{"formula": "N_O near the SiO₂/Si₃N₄ interface", "case": "a-Si₃N₄ side, 0.3 Å from interface 2, site with 2 Si nearest neighbors", "xc": "HSE06 hybrid DFT", "remark": "one site in one model; the glass itself may hold the carrier; this method missed its lab check", "transition level above valence band of amorphous Si3N4 (+1/0) [eV]": 0.48, "transition level below conduction band of amorphous Si3N4 (+1/0) [eV]": 3.96, "transition level above valence band of amorphous SiO2 (+1/0) [eV]": 2.81, "transition level below conduction band of amorphous SiO2 (+1/0) [eV]": 4.66}